Computed values

non-crystalline InGaZnO4 formed by cooling at 3 kelvin per picosecond, O atom (bonded to 2 In and 1 Ga; 2.75 Å from the defect) at interstitial H (charge -1; as H on metal; nearest metals In at 1.8 Å, Ga at 2.7 Å, Zn at 2.9 Å, Ga at 2.9 Å and In at 2.9 Å); LAK on r2SCAN geometries (remark: such values missed their lab check; a learned potential made the glass; usually not the lowest form at this charge; includes a lasting rearrangement of the glass); ¹⁷O NMR quadrupolar coupling parameter C_Q 4.27 MHz